DFT results

With r2SCAN meta-GGA, we obtain for Zn₂CdS₃ (Cmc2₁) a heat of formation of -0.92 eV/atom.

With r2SCAN+rVV10, we obtain for Ni₃Sb (R3̄m) (remark: doubtful: it includes the strain energy of another functional's geometry) a heat of formation of 0.47 eV/atom. Experiment gives Ni3Sb (δ, Pmmn) a formation enthalpy of -75.3 kJ/mol.

Calculations on GeBiSbSe₄ (I4̄m2) with DFT (PBEsol) yield a heat of formation of -0.19 eV/atom.

Calculations on Au₂B₃ (P6₃/mmc) with DFT-LDA (remark: doubtful: it includes the strain energy of another functional's geometry) yield a heat of formation of 0.69 eV/atom.

Calculations on Sr₂Ca₂Ni₃F₁₄ (P6̄2m) with PBE+U yield a heat of formation of -3.39 eV/atom.

Calculations on Ba₂Zr₂V₃O₁₂ (R3̄) with vdW-DF-cx (remark: doubtful: it includes the strain energy of another functional's geometry) yield a heat of formation of -3.13 eV/atom.

With DFT (PBEsol), we obtain for BaHfSb₂S₂ (P4mm) (remark: doubtful: it includes the strain energy of another functional's geometry) a heat of formation of -1.02 eV/atom.

Calculations on LiSr2CBr (P4/mmm) with DFT (PBE) yield a heat of formation of -0.38 eV/atom.